Computed values

r²SCAN predicts that wurtzite InP (P63mc) has a modulus of elasticity in shear of 34 GPa and a Young modulus of 87 GPa. Experiment gives InP (F-43m) a shear modulus of 34 GPa and a Young's modulus of 89 GPa.
r²SCAN gives LuMoO4 (P-1) a modulus of elasticity in shear of 60 GPa and a Young modulus of 152 GPa.
r²SCAN predicts that defect chalcopyrite ZnGa2S4 has a modulus of elasticity in shear of 32 GPa and a Young modulus of 79 GPa.
r²SCAN gives MoZn3 (I4/mmm) a modulus of elasticity in shear of 39 GPa and a Young modulus of 107 GPa.
r2SCAN+rVV10 gives ThPtGa3 (I4mm) a modulus of elasticity in shear of 53 GPa and a Young modulus of 138 GPa.
r2SCAN+rVV10 gives Na2PbI4 (Cmmm) a modulus of elasticity in shear of 8 GPa and a Young modulus of 21 GPa.
r2SCAN+rVV10 gives Gd7Ni2Te2 (Imm2) a modulus of elasticity in shear of 28 GPa and a Young modulus of 73 GPa.
r2SCAN+D4 predicts that Ti3Se2S4 (P3m1) has a modulus of elasticity in shear of 26 GPa and a Young modulus of 62 GPa.